Computed values

Task: estimate the HISS result for a Si dangling bond (backed by two Si and one Ge, a centre of the Pb family) near the interface of SiO<sub>2</sub> on Si<sub>0.5</sub>Ge<sub>0.5</sub>(001) with the in-plane lattice parameter of the Si<sub>0.5</sub>Ge<sub>0.5</sub> fixed to that of Si (0.9 Å into the Si0.5Ge0.5 from interface 1, total charge 0, reaction: Si-H + HF → Si-F + H2) (remark: one path at one site in one model; the products have a lower arrangement; not checked against measurements).
Answer: reverse barrier 2.11 eV and reaction energy (final less initial state) -0.37 eV

Task: estimate the rev-vdW-DF2//r²SCAN+rVV10 result for the reaction In-O-H* + ZnEt2 → In-O-ZnEt* + C2H6 (next cycle's ligand exchange; following O-H* + InMe3 → O-InMe2* + CH4 and then O-InMe2* + H2O → O-InMe(OH)* + CH4 and then O-InMe(OH)* + H2O → O-In(OH)2* + CH4; the grafted In is bonded to one O and one OH of the surface) on α-cristobalite SiO<sub>2</sub>(101) slab with 4.9 single Si–OH groups per square nanometer of surface (1.63 nm² supercell) (remark: r2SCAN+rVV10 missed its lab check on barriers; other bonds change too; the starting surface has a lower form).
Answer: reverse barrier (from the adsorbed products) 1.60 eV